Computed values

## ScHfMnCo3 (R3m), (10-14) surface
r²SCAN+rVV10 results
surface energy: 2.54 J/m2

## Ga2SnVO4 (P2/c)
r²SCAN+U+rVV10 results
density: 5.20 g/cm³
energy above competing phases: 90 meV/atom
states at Fermi level: 0.05 per eV per atom

## SrMn2Co2Al2Sn2 (P4mm)
r2SCAN results
remark: not an altermagnet
spin polarisation of a current along its best direction: 0.00 %
largest altermagnetic splitting: 0.00 eV
mean altermagnetic splitting: 0.000 eV

## Y5B2 (Cmmm)
r2SCAN results
remark: the magnetic order is undecided
largest atomic moment: 0.46 μB
magnetisation: 0.19 T
size of the spin polarisation at Fermi level: 4 %
lead of parallel spins over the best other order: 0.0 meV per magnetic atom

## ScOsO4 (P2_1/c)
r2SCAN results
volume: 11.2 Å³/atom

## LiHgIn3Bi4 (P-43m)
r²SCAN+rVV10 results
volume: 34.2 Å³/atom

## Mn3RuGaSb5 (P6_3mc)
r²SCAN+rVV10 results
largest atomic moment: 4.28 μB
magnetisation: 0.00 T
size of the spin polarisation at Fermi level: 0.00 %
lead of parallel spins over the best other order: -15 meV per magnetic atom

## NiScGa2S5 (P3m1), double counting: fixed, bands: pbesol, kelvin: 600
PBEsol+DMFT at 600 K with a fixed double counting, paramagnetic results
paramagnet's gap by DMFT: 0.0 eV
mass enhancement by DMFT: 2.89
electronic heat capacity coefficient γ by DMFT, per formula unit: 23.1 mJ/(mol K²)
paramagnet's largest lasting local moment along one axis by DMFT: 0.54 μB
largest instantaneous local moment along one axis by DMFT: 1.05 μB

## BaHfSe3 (P6_3cm)
r²SCANh results
formation energy: -1.95 eV/atom

## alpha-Bi2Se3
r²SCAN+rVV10 results
density: 7.48 g/cm³
energy above competing phases: -72 meV/atom
cohesive energy: 3.08 eV/atom
measured: density = 7.51 g/cm³ (298 K), cohesive energy = 2.62 eV per atom (heats of formation)

## YRhH6 (R-3m)
r2SCAN results
formation energy: -0.41 eV/atom

## Sr2ZrSe4 (P2_1/c)
r²SCAN+rVV10 results
density: 5.04 g/cm³
energy above competing phases: 46 meV/atom
cohesive energy: 4.95 eV/atom

## Mg5Mn3O8 (R-3m)
r²SCAN+U results
shear modulus: 102 GPa
Young's modulus: 254 GPa

## MgPdBi2 (P-3m1)
r²SCAN+rVV10 results
density: 9.28 g/cm³
energy above competing phases: 83 meV/atom
cohesive energy: 3.12 eV/atom
states at Fermi level: 0.37 per eV per atom

## K2Ba2Fe3Ru5As4P4 (Cmm2)
PBEsol results
calculated band gap: 0.00 eV

## ZrTi2NbVN5 (R3m), no spin
r2SCAN results
volume: 10.1 Å³/atom

## Nb12CrAl5C6 (P-62m)
r2SCAN results
volume: 14.6 Å³/atom

## Cu2MoO5 (P-1)
r²SCAN+U results
volume: 12.2 Å³/atom

## Cs3(AsF6)F (P4/mbm)
r²SCAN+rVV10 results
bulk modulus: 29 GPa

## CrRu2Rh2 (R-3m)
r2SCAN results
shear modulus: 137 GPa
Young's modulus: 349 GPa

## Mo2O2BrCl5 (Cm)
r²SCAN+U+rVV10 results
shear modulus: 12 GPa
Young's modulus: 30 GPa

## CdGeAs2 (P-4m2)
r2SCAN results
density: 5.48 g/cm³
energy above competing phases: 71 meV/atom
cohesive energy: 2.75 eV/atom
states at Fermi level: 0.09 per eV per atom
measured: CdGeAs2 (amorphous): density = 5.35 g/cm³ (298 K)

## Y4BiO4I (Cmmm)
r2SCAN results
electronic permittivity by r2SCAN: 7.36

## Co9S8 (Fm-3m)
r2SCAN results
formation energy: -0.43 eV/atom
measured: formation enthalpy = -192 kcal/mol (298 K)